## Ta4Co2N [Fd-3m], neutral nitrogen-site vacancy (VN)
r2SCAN results
neutral vacancy formation energy E_f for the highest-electronegativity element: 4.18 eV
change in net magnetic moment per vacancy: 0.44 μB